First-principles data

interstitial carbon near the 4H-SiC(11-20)/SiO2 interface, amorphous SiO2 side of interface 1, depth 4.7 Å, bound to 2 O and 1 Si in the +2 charge state, 1 O and 2 Si in the -2 state by TASK (remark: one site in one model; a metastable level in HSE06; includes a wider rearrangement of the stack; the defect moves or rebonds away from this site; not converged with the cell's size; the same calculation in HSE06 missed its lab check) → transition level above valence band of 4H-SiC (+2/+1) 1.75 eV, transition level above valence band of 4H-SiC (+1/0) 0.31 eV
O vacancy near the (0001)-oriented 4H-SiC/Al2O3 interface, a-Al2O3/4H-SiC(000-1) C-face, interface 2, 1.8 Å into the a-Al2O3, site bonded to 3 Al by r2SCAN meta-GGA (remark: one site in one model; the glass itself may hold the carrier; the same calculation in HSE06 missed its lab check) → transition level above valence band of 4H-SiC (+1/0) 0.75 eV, transition level above valence band of 4H-SiC (0/-1) 1.99 eV